We ran WC on MnCo₂PdNi₄ (Pmmm, No. 47) and found that its magnetization M is 1.10 μB/atom. When Pb₂FeMoO₆ (P4/mmm, No. 123) is calculated with TASK, the magnetization M is 0.51 μB/atom.